DFT results

r²SCAN predicts that a neutral H interstitial in InGaO3 (R3c) (40-atom cell) has a maximum host-atom displacement of 0.207 angstrom. GGA-PBEsol gives a neutral As interstitial in CuAu-ordered InAlAs2 (P-4m2) (32-atom cell) a maximum host-atom displacement of 1.347 angstrom. r²SCAN gives neutral H at an interstitial site (H$_{i}$) in In$_{2}$AlNAs$_{2}$ (Imm2) (simulation box of 30 atoms) a maximum host-atom displacement of 0.740 angstrom. GGA-PBE predicts that a neutral Mn interstitial in MnS (Cmc21) (32-atom cell) has a maximum host-atom displacement of 0.121 angstrom. GGA-PBEsol predicts that neutral interstitial Ge (Ge$_{i}$) in MgGeNSb (P3m1) (simulation box of 36 atoms) has a maximum host-atom displacement of 3.707 angstrom. GGA-PBE predicts that neutral Li at an interstitial site (Li$_{i}$) in SnGe$_{3}$ (tin germanide) (P$\bar{4}$m2) (simulation box of 32 atoms) has a maximum host-atom displacement of 0.050 angstrom. GGA-PBEsol predicts that neutral H at an interstitial site (H$_{i}$) in Al$_{2}$NP (R3m) (simulation box of 28 atoms) has a maximum host-atom displacement of 0.942 angstrom. r²SCAN gives a neutral C vacancy (V$_{C}$) (next to 4 Si) in HfSi$_{4}$C$_{5}$ (I$\bar{4}$) (simulation box of 40 atoms) a maximum host-atom displacement of 0.143 angstrom. GGA-PBEsol predicts that neutral C at an interstitial site (C$_{i}$) in ScNbSi$_{4}$ (scandium niobium silicide) (I4/mmm) (simulation box of 24 atoms) has a maximum host-atom displacement of 0.585 angstrom. GGA-PBE gives neutral interstitial Si (Si$_{i}$) in CoNiSi$_{4}$ (cobalt nickel silicide) (P4/mmm) (simulation box of 24 atoms) a maximum host-atom displacement of 1.927 angstrom. GGA-PBEsol gives a neutral Ti vacancy (V$_{Ti}$) (site 1 of 2) in Ti$_{2}$TaWN$_{2}$ (titanium tantalum tungsten nitride) (P4mm) (simulation box of 24 atoms) a maximum host-atom displacement of 0.189 angstrom. GGA-PBEsol predicts that a neutral Cu interstitial in wurtzite MgSe (P63mc) (36-atom cell) has a maximum host-atom displacement of 0.183 angstrom. GGA-PBE predicts that neutral interstitial Te (Te$_{i}$) in ZnMgSeTe (P3m1) (simulation box of 36 atoms) has a maximum host-atom displacement of 1.526 angstrom. GGA-PBE gives a neutral N interstitial in wurtzite AlN (P63mc) (48-atom cell) a maximum host-atom displacement of 0.595 angstrom. GGA-PBE predicts that a neutral Cu interstitial in GaAl2PAs2 (P3m1) (24-atom cell) has a maximum host-atom displacement of 0.117 angstrom. GGA-PBE predicts that neutral H at an interstitial site (H$_{i}$) in Hf$_{3}$TiO$_{8}$ (hafnium titanium oxide) (Fmm2) (simulation box of 24 atoms) has a maximum host-atom displacement of 0.381 angstrom. GGA-PBE predicts that a neutral F interstitial in Rb2IrF6 (P-3m1) (27-atom cell) has a maximum host-atom displacement of 0.816 angstrom. r²SCAN predicts that a neutral bismuth interstitial in sodium bismuth fluoride (NaBiF₆) (No. 225) (32-atom simulation cell) has a maximum host-atom displacement of 0.454 angstrom. GGA-PBEsol predicts that a neutral Si vacancy (V$_{Si}$) (4-fold site) in Si$_{8}$C$_{5}$Ge$_{3}$ (P$\bar{4}$) (simulation box of 32 atoms) has a maximum host-atom displacement of 0.538 angstrom. GGA-PBE predicts that neutral N at an interstitial site (N$_{i}$) in Pd (simulation box of 27 atoms) has a maximum host-atom displacement of 0.053 angstrom. rev-vdW-DF2 gives a neutral Te interstitial in GeSb2Te4 (R3m) (28-atom cell) a maximum host-atom displacement of 1.095 angstrom. r²SCAN predicts that a neutral Li interstitial in rock-salt RbBr (Fm-3m) (32-atom cell) has a maximum host-atom displacement of 0.435 angstrom. r²SCAN predicts that neutral B at an interstitial site (B$_{i}$) in MoW$_{2}$N$_{3}$ (molybdenum tungsten nitride) (R32) (simulation box of 24 atoms) has a maximum host-atom displacement of 0.727 angstrom. GGA-PBE predicts that neutral H at an interstitial site (H$_{i}$) in MoRuP (molybdenum ruthenium phosphide) (P31m) (simulation box of 27 atoms) has a maximum host-atom displacement of 0.136 angstrom. PBE+D3(BJ) predicts that a neutral Cu interstitial in Pb2SnI6 (P-3m1) (36-atom cell) has a maximum host-atom displacement of 0.151 angstrom. r²SCAN+D3(BJ) gives neutral interstitial Ta (Ta$_{i}$) in PdTaNbS$_{6}$ (palladium tantalum niobium sulfide) (Cm) (simulation box of 27 atoms) a maximum host-atom displacement of 0.159 angstrom. GGA-PBEsol predicts that a neutral H interstitial in Cu2O (Pn-3m) (24-atom cell) has a maximum host-atom displacement of 0.144 angstrom. GGA-PBEsol predicts that neutral interstitial O (O$_{i}$) in Sn$_{2}$GeSiO$_{8}$ (Cmm2) (simulation box of 48 atoms) has a maximum host-atom displacement of 0.524 angstrom. GGA-PBEsol gives a neutral N interstitial in ThCr2Si2-type BaRh2As2 (I4/mmm) (25-atom cell) a maximum host-atom displacement of 0.234 angstrom. GGA-PBEsol predicts that neutral H at an interstitial site (H$_{i}$) in BaSb$_{2}$O$_{6}$ (P$\bar{3}$1m) (simulation box of 27 atoms) has a maximum host-atom displacement of 0.320 angstrom. GGA-PBEsol gives a neutral Ag interstitial in hcp Ag (P63/mmc) (36-atom cell) a maximum host-atom displacement of 1.434 angstrom. GGA-PBEsol gives neutral interstitial S (S$_{i}$) in Cd$_{2}$TeS (P$\bar{4}$m2) (simulation box of 32 atoms) a maximum host-atom displacement of 1.088 angstrom.